{"formula": "InAlGaB2N5", "sg": "Cm", "xc": "DFT (LDA)", "formation energy from the elements [eV/atom]": -0.86}
{"formula": "Ga4AsSb3", "sg": "I-42m", "xc": "PET-OMAD-S (machine-learned potential)", "formation energy from the elements [eV/atom]": -0.16}
{"formula": "Al2S2ClBr", "sg": "Cm", "xc": "r2SCAN+D3(BJ)", "formation energy from the elements [eV/atom]": -1.46}
{"formula": "In2La3", "sg": "Immm", "xc": "SG4", "formation energy from the elements [eV/atom]": -0.44}
{"formula": "In3SbS3", "sg": "Cm", "xc": "hybrid DFT (HSE06)", "formation energy from the elements [eV/atom]": -0.48}
{"formula": "ZrHf2S4Te2", "sg": "P3m1", "xc": "optB88-vdW", "formation energy from the elements [eV/atom]": -1.53}
{"formula": "Hf2ZrB6", "sg": "P6/mmm", "xc": "hybrid DFT (HSE06)", "remark": "doubtful: it includes the strain energy of another functional's geometry", "formation energy from the elements [eV/atom]": -1.09}
{"formula": "AlZn2LiSe4", "sg": "I-4", "xc": "PET-MAD-S 1.6 (machine-learned potential)", "formation energy from the elements [eV/atom]": -1.06}
{"formula": "NbHfY2Si2", "sg": "P-4m2", "xc": "optB88-vdW", "formation energy from the elements [eV/atom]": -0.63}
{"formula": "CuGaC4P3N", "sg": "R3m", "xc": "GAM", "remark": "doubtful: it includes the strain energy of another functional's geometry", "formation energy from the elements [eV/atom]": 0.86}
{"formula": "ZnAuZrSc", "sg": "P4mm", "xc": "TM", "remark": "doubtful: it includes the strain energy of another functional's geometry", "formation energy from the elements [eV/atom]": -0.45}
{"formula": "Ce2TeH4", "sg": "R-3m", "xc": "mBEEF", "formation energy from the elements [eV/atom]": -0.81}
{"formula": "WTiB", "sg": "Cmcm", "xc": "optB86b-vdW", "formation energy from the elements [eV/atom]": -0.60}
{"formula": "ZnNiIrNb", "sg": "I-4m2", "xc": "DFT (LDA)", "formation energy from the elements [eV/atom]": -0.39}
{"formula": "VLiF6", "sg": "Fm-3m", "xc": "RPA@r2SCAN", "formation energy from the elements [eV/atom]": -2.77}
{"formula": "BaSr2FeO5", "sg": "Immm", "xc": "hybrid DFT (HSE06)", "formation energy from the elements [eV/atom]": -2.32}